Simulation summary

rutile TiO2 with 2 Y for Ti and 1 O vacancy in 8 formula units, lowest arrangement found, (110) film clamped to the lattice of RuO2, space group Cm
functional: LDA
remark: not checked against measurements; the rutile cell may be better seen as another phase, as it has trigonal-prismatic sites; the rutile cell is partly reconstructed; for one orientation of the dopants; the film keeps a shear from its dopants' order
ε_in-plane imposed through the basal lattice constant (tensile strain positive): -5.65 %
strain applied to the film plane via the c lattice parameter (tension positive): -0.73 %